Calculated properties

| Crystal | System | Theory | Remark | Energy released on trapping interstitial fluorine from 7.0 Å inside the germanium (positive if bound, Fermi energy at the germanium valence band top) [eV] | Binding energy EB (reference: F interstitial 7.0 Å into the Ge, EF = (EC + EV)/2 in Ge, positive means bound) [eV] | Binding energy relative to interstitial F at a depth of 7.0 Å in the Ge (positive if bound) with the Fermi level at the Ge conduction band minimum [eV] |
|---|---|---|---|---|---|---|
| Ge_3≡Ge• plus F near the Ge(001) interface with nitrided GeO₂ | 0.9 angstroms inside the germanium from interface 2 | HSE06 hybrid DFT | one site in one model; the site was built around H, so may be tight; a lower structure may be missing; not checked against measurements | 1.75 | 1.49 | 0.82 |